First-principles data

| formula | system | functional | closest bonding distance of adsorbate H to surface Ti [angstrom] | largest Δr(H–H) upon adsorption [angstrom] |
|---|---|---|---|---|
| H2 adsorbed on chlorinated rutile TiO2(110), with 2.6 terminal Cl and 2.6 bridging Cl per nm² | coverage 0.87 per nm², intact | r2SCAN+rVV10 | 2.40 | 0.011 |
| H$_2$ adsorbate on a clean TiN(100) substrate | intact molecule, surface coverage 0.86 nm^-2 | r2SCAN+rVV10 | 2.25 | 0.015 |